Simulation summary

| Formula | Space group | Case | Theory | Remark | Result |
|---|---|---|---|---|---|
| orthorhombic TaMoAs$_{2}$ | Imm2, No. 44 | - | r2SCAN | - | aggregate shear-wave velocity V$_{S}$ 3.167 km/s; Debye temperature derived from elastic moduli 409.6 K |
| TiRhCu | C2/c | +4.5% biaxial strain in the (010) plane, other dimensions held | PBEsol | - | computed E$_{g}$ 0.00 eV |
| monoclinic Cs$_{2}$SrPb$_{2}$Se$_{4}$ | C2/m, No. 12 | -1.5% biaxial strain in the (001) plane | PBEsol | - | minimum optical phonon frequency ω$_{min}$ at the Γ point (imaginary modes negative) 28.62 cm-1 |
| trigonal InAlP$_{2}$ | P3m1, No. 156 | +1.5% biaxial strain in the (0001) plane | PET-MAD-S 1.6+D3(BJ) (machine-learned potential) | - | E$_{strained}$ − E$_{unstrained}$ 5.048 meV per atom; ⟨σ$_{∥}$⟩ (tension positive) 2.343 GPa |
| Ca2Ni3 | P-3m1 | on the lattice of Sr2Ni3 | HSE06 | - | minimum optical phonon frequency ω$_{min}$ at the Γ point (imaginary modes negative) 66.38 cm-1 |
| Ba2ScAgO4 | P4/mmm | - | r2SCAN+D3(BJ)-ATM | - | directionally averaged hole effective mass (harmonic mean) 0.909 m_e |
| VF2Cl2 | P2/c | at 4.5 GPa | r2SCAN+D3(BJ) | without LO-TO splitting | highest Γ-point phonon frequency 595 cm-1 |
| BaRaSe2 | P4/mmm | 1 + 1 superlattice | PBEsol | doubtful | directionally averaged hole effective mass (harmonic mean) 0.449 m_e |
| trigonal Pb$_{2}$BO$_{3}$Br | P321, No. 150 | - | r2SCAN | - | minimum optical phonon frequency ω$_{min}$ at the Γ point (imaginary modes negative) 63.39 cm-1; isotropic average of the lattice thermal conductivity tensor at 300 K 0.945 W/m-K; basal-plane (⊥ c) lattice thermal conductivity at T = 300 K 1.123 W/m-K; c-axis lattice thermal conductivity at 300 K 0.589 W/m-K; κ$_{l}$,avg (300 K, no isotope scattering) 0.982 W/m-K |
| monoclinic MgOF | C2/m, No. 12 | - | r2SCAN+D3(BJ) | - | enthalpy of formation -2.79 eV/atom |
| hexagonal Zr$_{2}$GeN | P6$_{3}$/mmc, No. 194 | - | HSE06 | without LO-TO splitting | highest Γ-point phonon frequency 532 cm-1 |
| triclinic BeAl$_{2}$Te$_{3}$Se | P1, No. 1 | -1.5% uniaxial strain along [100] | r2SCAN | - | cell volume per atom 27.4 Å^3/atom |